At the HSE06 hybrid DFT level, a neutral boron vacancy defect (VB) in ZnRh2B (space group P2_1/m) (32-atom cell) shows a density of states within about 0.4 eV of the Fermi level of 0.306 states/eV per atom. According to MS-B86bl, VHf2Se6 (space group R-3) (remark: doubtful: the cells may be in different spin or electronic states, so their differences needn't come from the stated change) has a density of states within about 0.4 eV of the Fermi level of 0.341 states/eV per atom, a spin polarisation near the Fermi level of 64.86 % and a largest spin moment on one atom of 1.468 μB. According to BEEF-vdW, Si substituting for Sn in ScZr3Sn2 (space group P-4m2) (1 in 8) has a density of states within about 0.4 eV of the Fermi level of 0.900 states/eV per atom. At the vdW-DF-cx level, a neutral aluminum vacancy defect (VAl) (site 4 of 4) in Al8HfSc3 (space group Cm) (36-atom cell) shows a density of states within about 0.4 eV of the Fermi level of 0.603 states/eV per atom. According to PBEsol+U, Ti2CaO4 (space group Cmcm) has a density of states within about 0.4 eV of the Fermi level of 0.395 states/eV per atom. According to r2SCAN meta-GGA, Sc2HfN3 (space group P-3m1) has a density of states within about 0.4 eV of the Fermi level of 0.174 states/eV per atom. At the MS-PBEl level, ZrHfO3 (space group C2/m) shows a density of states within about 0.4 eV of the Fermi level of 0.267 states/eV per atom. At the OFR2 level, Nb4TiC4 (space group I4/m) shows a density of states within about 0.4 eV of the Fermi level of 0.427 states/eV per atom. At the DFT (PBEsol) level, CuAg4Li (space group Amm2) shows a density of states within about 0.4 eV of the Fermi level of 0.291 states/eV per atom. According to DFT-LDA, a neutral germanium vacancy defect (VGe) (site 9 of 11) in ordered Sn0.25Ge0.6875Si0.0625 (space group P3m1) (48-atom cell) (remark: doubtful: a label or description may not fit the structure that was computed) has a density of states within about 0.4 eV of the Fermi level of 0.177 states/eV per atom. At the r2SCAN meta-GGA level, a neutral platinum interstitial (Pt_i) in ZnPt4Sc2Si3 (space group P-4m2) (30-atom cell) shows a density of states within about 0.4 eV of the Fermi level of 0.528 states/eV per atom. At the r2SCAN meta-GGA level, a neutral strontium vacancy defect (VSr) in PdIrSr2O6 (space group P-1) (30-atom cell) shows a density of states within about 0.4 eV of the Fermi level of 0.347 states/eV per atom, a spin polarisation near the Fermi level of 51.99 %, a net spin moment of the cell of 6.985 μB and a largest spin moment on one atom of 0.992 μB. At the MS-PBEl level, CaRh3Sn2 (space group P6mm) shows a density of states within about 0.4 eV of the Fermi level of 0.491 states/eV per atom. At the DFT (PBEsol) level, Zr5Se2S2 (space group C2/m) shows a density of states within about 0.4 eV of the Fermi level of 0.636 states/eV per atom and an energy of mixing from Zr5Se4 and Zr5S4 in the I4/m structure of -3.282 meV/atom. According to HSE06 hybrid DFT, platinum on a lattice site (PtSn) in α-elemental tin (space group Fd-3m) (1 in 32) has a density of states within about 0.4 eV of the Fermi level of 0.219 states/eV per atom. At the r2SCAN meta-GGA level, lanthanum substituting for calcium (LaCa) (16-fold site) in Ni7Ca3Si2 (space group C2/m) (1 in 9) shows a density of states within about 0.4 eV of the Fermi level of 0.529 states/eV per atom. At the DFT (PBEsol) level, bromine substituting for sulfur (BrS) in ZrHfCS (space group P-3m1) (1 in 8) shows a density of states within about 0.4 eV of the Fermi level of 0.246 states/eV per atom. At the DFT (PBEsol) level, Fe4HfGe2 (space group P4_2/mnm) shows a density of states within about 0.4 eV of the Fermi level of 0.918 states/eV per atom, a spin polarisation near the Fermi level of 1.09 % and a largest spin moment on one atom of 1.000 μB. According to rev-vdW-DF2, Cd substituting for Au (next to 7 Al) in CoAu3Al6 (space group P3m1) (1 in 12) has a density of states within about 0.4 eV of the Fermi level of 0.269 states/eV per atom. At the optB88-vdW level, Ta4Ru5Zn (space group P4/mmm) shows a density of states within about 0.4 eV of the Fermi level of 0.870 states/eV per atom. According to HSE06 hybrid DFT, a neutral rhodium vacancy defect (VRh) in In3Rh2La3 (space group P-1) (32-atom cell) has a density of states within about 0.4 eV of the Fermi level of 0.478 states/eV per atom. According to r2SCAN meta-GGA, phosphorus substituting for boron (PB) in Pd6Ba2BAs (space group R-3m) (1 in 4) has a density of states within about 0.4 eV of the Fermi level of 0.485 states/eV per atom. At the HSE06 hybrid DFT level, cadmium substituting for silicon (CdSi) in Mn5Si3-type Y5Si3 (8.33% Cd) shows a density of states within about 0.4 eV of the Fermi level of 0.484 states/eV per atom. At the DFT (PBEsol) level, palladium monoselenide (space group R3m) shows a density of states within about 0.4 eV of the Fermi level of 0.468 states/eV per atom. According to DFT (PBEsol), a neutral silicon interstitial (Si_i) in Au5SiSb (space group P4/mmm) (28-atom cell) has a density of states within about 0.4 eV of the Fermi level of 0.297 states/eV per atom. According to HSE06 hybrid DFT, Ir2WNb3Ta4 (space group Amm2) has a density of states within about 0.4 eV of the Fermi level of 0.467 states/eV per atom and an energy of mixing from Ta2W2Ir and Ta2Nb2Ir in the I4/mmm structure of -23.31 meV/atom. According to r2SCAN meta-GGA, vanadium substituting for niobium in Co9WNbTa (space group C2) (1 in 4) has a density of states within about 0.4 eV of the Fermi level of 0.764 states/eV per atom. According to r2SCAN meta-GGA, a neutral scandium antisite on the magnesium site (ScMg) in Zn9ScMg2 (space group C2/m) (36-atom cell) has a density of states within about 0.4 eV of the Fermi level of 0.319 states/eV per atom. According to DFT (PBEsol), lead substituting for aluminum (PbAl) (next to 6 Al, 2 Cu and 6 Ni) in Al6Cu2Ni3Co (space group Amm2) (1 in 12) has a density of states within about 0.4 eV of the Fermi level of 0.376 states/eV per atom. At the DFT-LDA level, tin substituting for bismuth (SnBi) in BiSr4P2 (space group I-42d) (12.5% Sn) shows a density of states within about 0.4 eV of the Fermi level of 0.731 states/eV per atom. According to DFT (PBEsol), Zn substituting for Ga (5-fold site) in SrPtCuGa2 (space group P4/nmm) (6.25% Zn) has a density of states within about 0.4 eV of the Fermi level of 0.467 states/eV per atom. At the r2SCAN meta-GGA level, a neutral nitrogen vacancy defect (VN) (site 4 of 7) in Al2Ga6N7P (space group P3m1) (48-atom cell) shows a density of states within about 0.4 eV of the Fermi level of 0.088 states/eV per atom.